DFT results

Compound & Space group & Functional & Formation energy [eV per atom] \\
\hline
Nb$_{3}$Te$_{2}$ & I4/mmm, No. 139 & r²SCAN+rVV10 & -0.42 \\
HgCl·H$_{2}$O & C2, No. 5 & r²SCAN+D4 & -0.89 \\
ordered K$_{0.5}$Na$_{2.5}$As & R$\bar{3}$m, No. 166 & r²SCAN & -0.51 \\
half-Heusler LiMgBi & - & r²SCAN+rVV10 & -0.35 \\
Au$_{3}$Tl$_{2}$Sb$_{2}$ & P2/m, No. 10 & r²SCAN & -0.04 \\
KMoO$_{2}$N & Pbcm, No. 57 & r²SCAN+rVV10 & -1.66 \\
NaGaO2 & Pna21 & r²SCAN & -2.06 \\
Ti$_{3}$N$_{3}$IF$_{2}$ & Pmmm, No. 47 & optB86b-vdW & -1.93 \\